Simulation summary

*CHCHCHC → *CCHCHC + *H on the Al/Ru-terminated RuAl(110) facet
functional: harmonic transition-state theory on rev-vdW-DF2
remark: this method missed its lab check on barriers
log10 k_f(200 °C) in s⁻¹: 12.0
log10 k_f(300 °C) in s⁻¹: 12.2
log10 k_f(400 °C) in s⁻¹: 12.4
log10 k_b (s⁻¹ per site, unit coverages) at 300 °C: 8.0

amorphous InGaZnO_x (In/Ga/Zn molar ratio 1/1/4), Zn atom (bonded to 4 O; 3.77 Å from the defect) at interstitial H (charge +1; as a hydroxyl; nearest metals Zn at 2.3 Å, Ga at 2.6 Å, Ga at 2.7 Å, In at 2.9 Å and Zn at 2.9 Å)
functional: r²SCAN
remark: not checked against measurements; a learned potential made the glass; without the cell's charged background, about 0.2 eV higher per unit of positive charge; with the core hole its sign may differ
initial-state contribution to the Zn 1s binding energy shift from the average over Zn atoms in the defect-free film: -0.05 eV
initial-state zinc 1s core-electron binding energy minus that of the same atom without the defect: 0.04 eV